{"formula": "AlIn3Si2S2", "sg": "C2, No. 5", "xc": "PBEsol", "theoretical smallest valence-to-conduction band gap at the same k-point [eV]": 0.860}
{"formula": "Sc2SeO", "sg": "R-3m, No. 166", "xc": "HSE06", "volume [Å³ per atom]": 15.2}
{"formula": "La2AuCu", "sg": "Fm-3m, No. 225", "xc": "MACE-MPA-0 (machine-learned potential)", "remark": "without LO-TO splitting", "maximum zone-center phonon frequency (no LO-TO splitting) [cm-1]": 87}
{"formula": "LuCoC2", "sg": "Amm2, No. 38", "case": "shear strain of +1.5% between the [001] and [010] directions", "xc": "LDA", "remark": "doubtful", "average Fermi velocity [10⁵ m/s]": 2.514}
{"formula": "Na2SiTeO6", "sg": "R3", "xc": "PBEsol", "remark": "without LO-TO splitting", "maximum zone-center phonon frequency (no LO-TO splitting) [cm-1]": 716}
{"formula": "RhNi2Mg3", "sg": "P4/mmm", "xc": "PBEsol", "volume [Å³ per atom]": 14.0}
{"formula": "Rb2SeCl6", "sg": "Fm-3m, No. 225", "xc": "PBEsol", "isotropic Poisson ratio (VRH)": 0.265, "longitudinal sound speed in the polycrystalline material [km s⁻¹]": 2.789, "S-wave velocity of the polycrystalline material [km s⁻¹]": 1.578, "Debye temperature (elastic) [K]": 173.1}
{"formula": "ZrNbMo4", "sg": "P-3m1, No. 164", "xc": "HSE06", "DOS near E_F (about ±0.2 eV) [states/eV per atom]": 0.575, "Hill shear modulus [GPa]": 72.93, "VRH Young's modulus [GPa]": 196.7, "elastic constant C11 [GPa]": 340.2, "elastic constant C12 [GPa]": 158.3, "elastic constant C13 [GPa]": 186.5}